1. HfTi5C3 (space group C2/m, monoclinic), neutral V_C (site 2 of 4), 36-atom supercell: DFT (r2SCAN) density of states within about 0.4 eV of the Fermi level 0.682 states/eV per atom
2. M'-yttrium orthotantalate, Sr_Y, 1-in-4 replacement: hybrid DFT (HSE06) substitution energy 5.52 eV
3. NbWMn4 (space group P-3m1, trigonal), (10-10) face, film 8.1 angstroms in thickness: DFT (PBEsol) calculated band gap 0.00 eV
4. BiGaO3 (space group P21/c), (001) surface, 3.8 Å film: DFT (r2SCAN) calculated band gap 3.80 eV
5. BaCuSeF (space group P4/nmm, tetragonal), (100) face, film 4.2 angstroms in thickness: vdW-DF2 (remark: doubtful: it includes the strain energy of another functional's geometry) surface energy 0.53 J/m2
6. NbPd14Zn (space group P4/mmm, tetragonal), In_Pd (site 1 of 5), 1-in-28 replacement: hybrid DFT (HSE06) density of states within about 0.4 eV of the Fermi level 0.602 states/eV per atom
7. Ti6C2O (space group P4_2/mnm, tetragonal): DFT (PBEsol) bulk modulus 198 GPa
8. Sc2V2O7 (space group C2/m), (010) surface, 13.3 Å film: hybrid DFT (HSE06) (remark: doubtful: the cells may differ in a second way, such as a distortion that only some of them made, so their differences needn't come from the stated change) calculated band gap 2.06 eV